When AlN (11-20) with an AuZn (110) overlayer is calculated with r2SCAN+rVV10 (remark: this method failed a lab check: work of separation), the work of separation is 2.03 J/m². We ran r2SCAN+rVV10 on CuBSe₂ (101) with a ZnGeP₂ (100) overlayer and found that its work of separation is 1.17 J/m², its shortest distance across is 2.18 Å and its interface dipole is -0.131 eV. We ran r2SCAN+rVV10 on SnS (100) with a TaO₂ (100) overlayer and found that its shortest distance across is 2.80 Å and its interface dipole is 0.201 eV. We ran r2SCAN+rVV10 with HSE06 band edges on BiFeO₃ (11-20) with a LaTaO₄ (100) overlayer and found that its valence offset (film less substrate) is -1.43 eV and its conduction offset (film less substrate) is 0.185 eV. When cubic BN (100) with a TiSi₂ (010) (Cmcm) overlayer, fit 2 is calculated with r2SCAN+rVV10, the shortest distance across is 1.96 Å and the interface dipole is -0.910 eV. When BAs (111)A with a Fe (111) overlayer, fit 3 is calculated with r2SCAN+rVV10, the shortest distance across is 1.96 Å and the interface dipole is 0.0339 eV. When PbTe (100) with a Nd₂O₃ (0001) overlayer is calculated with r2SCAN+rVV10 with HSE06 band edges (remark: 4f levels left out), the valence offset (film less substrate) is -2.41 eV and the conduction offset (film less substrate) is 2.48 eV. We ran r2SCAN+rVV10 with HSE06 band edges on Fm-3m AgCl(100) on C2221 BaNb2O6(001), fit 2 and found that its valence offset (film less substrate) is 1.20 eV and its conduction offset (film less substrate) is -0.778 eV.